Simulation summary

The (001) facet of Ni₂Co in No. 71 was studied in r2SCAN, where its work function equals 4.50 eV. Within r²SCAN+rVV10, the (0001) facet of Hf₂TeI₂ in No. 160 is found to have a work function of 3.03 eV. Within r2SCAN, the (110) facet of AlGa₂Ni₅ in No. 65 (spin-unpolarized) is found to have a work function of 4.47 eV. Within r2SCAN, the (0001) surface of ScGa2Al in P-3m1 is found to have a work function of 4.31 eV. Within r²SCAN+rVV10, the (331) facet of AlWOs₂ in No. 225 is found to have a work function of 5.02 eV. Within PBEsol, the (101) facet of AlLa₃ in No. 139 is found to have a work function of 2.68 eV. Within r2SCAN, the (001) surface of Nb5Pd4Au6 in P42/n is found to have a work function of 5.04 eV. The (110) facet of CrZrSi in No. 129 was studied in r2SCAN, where its work function equals 4.06 eV. The (101̄2) facet of BeNi₅Ge₃ in No. 193 (spin-unpolarized) was studied in r2SCAN, where its work function equals 4.63 eV. The (110) facet of Cu₃LaO₄ in No. 223 was studied in r2SCAN, where its work function equals 5.21 eV. The (0001) facet of Al₂In₂C in No. 166 was studied in r2SCAN, where its work function equals 4.42 eV. The (311) surface of WSi2 in Fddd was studied in r2SCAN, where its work function equals 4.56 eV. Experimentally, WSi2 (I4/mmm) has a work function of 4.7 eV (300 K). The (110) facet of alpha-zirconium monosilicide was studied in PBEsol, where its work function equals 3.76 eV. Within PBEsol, the (203̄) facet of Cu₂La₄Te₃ in No. 12 is found to have a work function of 3.12 eV. The (201) facet of CuLaO₃ in No. 204 was studied in r2SCAN, where its work function equals 5.42 eV. The (100) facet of Sc₄O₅ in No. 87 was studied in r2SCAN, where its work function equals 2.79 eV. Within r2SCAN, the (100) facet of PtMgTe in No. 216 is found to have a work function of 4.19 eV. Within r2SCAN, the (201) facet of TcTi₂Si₂ in No. 127 is found to have a work function of 4.57 eV. Within r2SCAN, the (101) facet of MoAs₂S in No. 2 is found to have a work function of 4.75 eV. The (001) surface of Ti15S28 in P-1 was studied in r²SCAN+rVV10, where its work function equals 5.24 eV. Within r2SCAN, the (111) surface of ScHfZrAl in Pmmm is found to have a work function of 4.00 eV. The (0001) surface of Hf6Pt8N3 in P-3 was studied in r2SCAN, where its work function equals 4.69 eV. Within r2SCAN, the (213̄0) facet of OsRe₃HfY in No. 186 is found to have a work function of 3.76 eV. The (001) surface of Co3Cu6Ag2Au2Al6 in I4/mmm was studied in r2SCAN, where its work function equals 4.10 eV.